Computed values

At the PBEsol level, NaBrF6 in R-3m shows a density of 2.900 g/cm³ and a mean distance to the nearest neighbour of 2.023 Å.